First-principles data

oxygen vacancy near the a-Al$_2$O$_3$/a-InGa$_3$Zn$_2$O$_8$ interface, 6.7 Å into the amorphous InGa3Zn2O8 from interface 2, total charge 0, reaction: the O vacancy + H2 → 2 H on its cations | RPBE (remark: one path at one site in one model; not checked against measurements) | energy of the initial state relative to the neutral site alone and H2 in the gas: 0.95 eV | energy of the transition state relative to the neutral site alone and H2 in the gas: 2.11 eV | energy of the final state relative to the neutral site alone and H2 in the gas: 1.42 eV
fragmentation of surface-bound SiCl$_2$N(C(CH$_3$)(NCH$_3$))(CH$_3$) into SiCl$_2$ and N,N'-dimethylacetamidinate (Me-amd) adsorbates on δ-Ni$_2$Si(100) with nickel termination (lattice constants b < a < c), Me-amd: N,N'-dimethylacetamidinate | RPBE//rev-vdW-DF2 | activation barrier from the adsorbed reactant: 0.48 eV
the Σ31 (7-32)[11-2] symmetric tilt grain boundary in diamond-cubic Si | DFT (r2SCAN) (remark: may depend on the cell's size) | radius of the largest interstitial hole, to the nearest nucleus: 2.72 Å
gas-phase dissociative ionization e⁻ + BMeCl2 → BCl2⁺ + CH3 + 2 e⁻ | B2GP-PLYP-D3(BJ)//ωB97X-D3(BJ) (remark: not checked against measurements) | thermochemical threshold energy at 0 K: 11.74 eV